Calculated properties

## cubic HfMn [Fd-3m, No. 227], Ta on the Hf site (TaHf), substitution level 1/12
r²SCAN results
remark: doubtful: the cells may be in different spin or electronic states, so their differences needn't come from the stated change
lattice constant a: 11.87 Å
mean distance from the doped site to its 14 nearest neighbours: 3.056 Å
change in volume per atom: 9.425 %

## RuPd7 [Fm-3m], Ni substituting for Ru, 1 in 4
GGA-PBEsol results
lattice constant a: 7.707 Å
mean distance from the doped site to its 12 nearest neighbours: 2.726 Å
change in volume per atom: -0.473 %

## triclinic Cd4P7Te [P1, No. 1], short dopant–dopant distance
r²SCAN results
lattice constant a: 7.572 Å
lattice constant b: 7.706 Å
lattice constant c: 10.14 Å
shortest distance between the two Te atoms: 3.554 Å

## cubic CuBC4N4 [P-43m, No. 215], Te on the Cu site (TeCu), substitution level 1/4
GGA-PBEsol results
lattice constant a: 5.500 Å
mean distance from the doped site to its 4 nearest neighbours: 2.620 Å
change in volume per atom: 7.277 %

## Sc2GeTe [P63/mmc]
r²SCAN results
lattice constant a: 4.025 Å
lattice constant c: 13.39 Å

## rhombohedral Ti4Mo3 [R-3m, No. 166]
r²SCAN results
lattice constant a: 4.445 Å
lattice constant c: 19.72 Å
density: 7.078 g/cm³
mean distance to the nearest neighbour: 2.712 Å
shortest distance between two atoms: 2.704 Å

## tetragonal Au9CuIn2 [P4/mmm, No. 123]
r²SCAN results
lattice constant a: 4.140 Å
lattice constant c: 12.34 Å

## La4Te7 [Cmm2]
r²SCAN results
lattice constant a: 9.023 Å
lattice constant b: 9.027 Å
lattice constant c: 9.226 Å

## tetragonal Mg3Si2 [P43212, No. 96]
r²SCAN results
lattice constant a: 5.251 Å
lattice constant c: 13.59 Å
density: 2.288 g/cm³
mean distance to the nearest neighbour: 2.611 Å
shortest distance between two atoms: 2.414 Å

## orthorhombic WAlO4 [Cmmm, No. 65], B on the O site (BO) (next to 1 Al and 2 W), x_B = 12.5%
r²SCAN results
lattice constant a: 6.330 Å
lattice constant b: 6.820 Å
lattice constant c: 2.919 Å
mean distance from the doped site to its 3 nearest neighbours: 2.082 Å
change in volume per atom: 6.106 %

## FeRhNi6 [P4/mmm]
GGA-PBEsol results
lattice constant a: 5.007 Å
lattice constant c: 3.511 Å

## α-Si3N4 [P31c], Mg substituting for Si (site 1 of 2), 1 in 12
HSE results
lattice constant a: 7.835 Å
lattice constant c: 5.676 Å
mean distance from the doped site to its 4 nearest neighbours: 1.968 Å
change in volume per atom: 3.389 %

## orthorhombic Cs2Pt3S4 [Fmmm, No. 69], Sb on the S site (SbS), substitution level 1/16
r²SCAN results
lattice constant a: 6.484 Å
lattice constant b: 10.98 Å
lattice constant c: 14.13 Å
mean distance from the doped site to its 3 nearest neighbours: 2.607 Å
change in volume per atom: 1.864 %

## orthorhombic PtSi, Zr on the Pt site (ZrPt), x_Zr = 12.5%
r²SCAN results
lattice constant a: 5.653 Å
lattice constant b: 3.579 Å
lattice constant c: 6.161 Å
mean distance from the doped site to its 10 nearest neighbours: 2.763 Å
change in volume per atom: 3.342 %

## trigonal ordered Sr0.5Ca0.5Si2 [P-3m1, No. 164], Na on the Ca site (NaCa), substitution level 1/4
r²SCAN results
lattice constant a: 3.916 Å
lattice constant c: 10.19 Å
mean distance from the doped site to its 6 nearest neighbours: 3.062 Å
change in volume per atom: 0.632 %

## cubic pyrochlore Ca2Nb2O7, Fe on the Nb site (FeNb), substitution level 1/8
r²SCAN results
lattice constant a: 10.36 Å
mean distance from the doped site to its 6 nearest neighbours: 1.851 Å
change in volume per atom: -2.267 %